First-principles data

Within transition-state theory on optB88-vdW//r2SCAN+rVV10, tetrakis(dimethylamido)hafnium adsorbed on a full inhibitor layer of p-toluidine (bound by toluidine + OH* → C7H8N* + H2O; 4.2 per nm²), less one molecule per cell, on OH-terminated amorphous HfO2 (6.7 OH nm⁻²) (slab cell with a surface area of 1.19 nm²) (remark: not checked against measurements; one patch of a glass that a learned potential made; with estimated vibrations) is found to have an Arrhenius activation energy Ea,des for desorption of the intact molecule, T = 250 °C of 1.06 eV, a log10(k_des/s⁻¹) for molecular desorption at 150 °C of 6.4, a log10(k_des/s⁻¹) for molecular desorption at 250 °C of 8.9 and a log10(k_des/s⁻¹) for molecular desorption at 350 °C of 10.5. Within transition-state theory on r2SCAN+rVV10, triethylaluminium adsorbed on a full inhibitor layer of butanethiol (bound by BuSH → C4H9S* + ½ H2; 6.1 per nm²) on bare W(110) (1.48 nm² cell) (remark: not checked against measurements; with estimated vibrations) is found to have a log10(k_des/s⁻¹) for molecular desorption at 150 °C of 12.6.